DFT results

Task: estimate the HSE12s result for TaNbAsP [Pmm2, orthorhombic] (-2% biaxial strain in the (001) plane).
Answer: volume per atom 16.0 Å³/atom

Task: estimate the DFT-PBEsol result for Ti₆CN₅ [P-3m1, trigonal].
Answer: electronic density of states near the Fermi level (within about 0.4 eV) 0.370 states/eV per atom, Voigt–Reuss–Hill shear modulus 204.2 GPa, VRH-averaged elastic modulus E 497.7 GPa, elastic modulus C11 554.0 GPa, elastic modulus C12 156.2 GPa and elastic modulus C13 175.8 GPa

Q: What does DFT-PBEsol give for Ca₂Mg₂Au₄AlGa [C222, orthorhombic] (-4.5% biaxial strain in the (010) plane) (remark: without LO-TO splitting)?
A: The highest optical phonon frequency at Γ is 363 1/cm.

Q: What does DFT-r2SCAN give for Mg₃Hg₃Se₄Te₂ [P3m1, trigonal]?
A: The lowest zone-centre optic mode frequency (negative when imaginary) is 15.36 1/cm.